Computed values

DFT-LDA run on Zn2Ag2La, (100)-cut slab, ~8 Å thick, indexed on the ordered crystal's axes finished: WF = 3.86 eV
WC run on Heusler AlNi2Hf(110) slab (Fm-3m, #225), 10.6 Å thick film finished: WF = 3.82 eV
GGA-PBEsol run on FeMn2(001) slab (C2/c, #15), 5.9 Å thick film (remark: doubtful) finished: WF = 5.14 eV
MS-B86bl run on Ti3AlO (Cmcm), (110) surface, 5.8 Å film finished: WF = 3.36 eV
GAM run on Bi (bismuth) (P6_3/mmc, #194), (0001) surface plane, 10.4 Å thick film finished: WF = 3.89 eV; vs experimental value: Bi (R-3m): work function = 4.23 eV (photoelectric)
r²SCAN run on Cu2AgMg(100) slab (I4/mmm, #139), 7.7 Å thick film (remark: doubtful: the k-mesh, or the interpolation on it, may be too coarse) finished: WF = 3.96 eV
r2SCAN+SOC run on BaCu2Ga5 (Immm), (010) surface, 14.2 Å film finished: WF = 3.93 eV
HISS run on Zr3Hf2ScN6(010) slab (C2/m, #12), 9.6 Å thick film finished: WF = 2.66 eV
r²SCAN run on WHfSi(100) slab (Pnma, #62), 3.4 Å thick film finished: WF = 3.41 eV
GGA-PBEsol run on TaTiMg(110) slab (P4/nmm, #129), 4.6 Å thick film finished: WF = 4.09 eV
BEEF-vdW run on Sn2AgMgSr(100) slab (I-4m2, #119), 11.5 Å thick film finished: WF = 3.87 eV
GGA-PBEsol run on ScGeO, (100) film, about 7 Å thick (on the ordered crystal's own axes) finished: WF = 3.98 eV
r²SCAN run on CuRh2W, (100)-cut slab, film thickness ca. 8 Å, Miller indices {110} in the underlying tetragonal lattice, Co substitution at the outermost Cu positions (remark: doubtful) finished: WF = 4.92 eV
GGA-PBEsol run on Sb5Se5S2(100) slab (C2/m, #12), 13.1 Å thick film (remark: doubtful) finished: WF = 4.43 eV
HISS+SOC run on AuRhMg2(110) slab (P4/mmm, #123), 11.4 Å thick film finished: WF = 4.40 eV
r²SCAN run on PdBaSi(001) slab (P2_13, #198), 6.6 Å thick film finished: WF = 3.03 eV